Simulation summary

formula & system & functional & remark & binding energy of the W 4f7/2 photoemission line (zero at the Fermi level, calibrated using one measured line) [eV] & binding energy offset of the tungsten 4f7/2 photoemission peak from the substrate's own peak [eV] \\
\hline
clean W(110) & surface W atom (bonded to H and 10 W, and to Si of the adsorbate; level with the adsorbate-free surface's top heavy atom; one of 3 alike) beside intact adsorbed SiH3(NiPr2), coverage = 0.88/nm2 & RPBE ΔSCF on r2SCAN+rVV10 geometries & its lab check passed, but had no case like this; partly dissociated, with a bond stretched by over 18%; at best metastable, as a reacted form is lower & 31.09 & -0.30 \\